Computed values

hafnium zirconium nitride (Hf5ZrN5) (space group No. 12) by r²SCAN => incompressibility 247 GPa
CdSiF6 (space group No. 148) by r²SCAN => net spin moment 0.00 μB per atom